Simulation summary

| compound | symmetry | case | functional | remark | formation energy [eV/atom] |
|---|---|---|---|---|---|
| TiZrHfS₆ | R3, #146 | two-dimensional structure, 1 layer | PBE+D3(BJ) | - | -1.49 |
| InY₂Na₃S₆ | C2/m, #12 | - | DFT (PBEsol) | - | -1.54 |
| Cd₄ZnS₄Se | Cm, #8 | - | DFT-LDA | doubtful: it includes the strain energy of another functional's geometry | -0.66 |
| HfPtS2Se2 | Pm | sheet, 1 layer | r2SCAN meta-GGA | doubtful: it includes the strain energy of another functional's geometry | -0.98 |
| NiYC₂ | Amm2, #38 | - | DFT (PBEsol) | - | -0.40 |
| SnGe₅Si₁₀ | P1, #1 | - | DFT (PBEsol) | - | 0.04 |
| K2LiAs | Cmcm | - | DFT-LDA | - | -0.50 |
| Ruddlesden-Popper Ba2PbO4 | I4/mmm | - | r2SCAN meta-GGA | doubtful: it includes the strain energy of another functional's geometry | -2.24 |
| TiHfN₂Cl₂ | Pmm2, #25 | two-dimensional structure, 1 layer | MACE-MPA-0 (machine-learned potential) | doubtful: it includes the strain energy of another functional's geometry | -1.76 |
| HfMo | Cmmm | - | optB86b-vdW | doubtful: it includes the strain energy of another functional's geometry | 0.07 |
| SnBiSbTe4 | R3m | - | r²SCAN+rVV10 | doubtful: it includes the strain energy of another functional's geometry | -0.23 |
| rucklidgeite (Bi₂PbTe₄) | - | two-dimensional structure, 1 layer | rev-vdW-DF2 | - | -0.23 |
| TiSiO₄ | Cmmm, #65 | - | DFT (PBE) | - | -2.76 |
| Ga₄TeSe₂S | Cm, #8 | - | rVV10 | - | -0.52 |
| TiIrSi2 | Pmc21 | - | LDA+SOC | doubtful: it includes the strain energy of another functional's geometry | -0.58 |
| CdMgSSe | P3m1, #156 | - | WC | doubtful: it includes the strain energy of another functional's geometry | -0.95 |